Q: What does PET-OMat-S (machine-learned potential) give for AlBNP in P3m1 (-2% biaxial strain in the (0001) plane)?
A: The energy difference ΔE with respect to the unstrained lattice is 12.03 meV atom⁻¹ and the mean in-plane stress σ_∥ (positive = tensile) is -8.435 GPa.

Q: What does rVV10 give for PbZnS2 in P3m1?
A: The cell volume per atom is 27 Å³ per atom.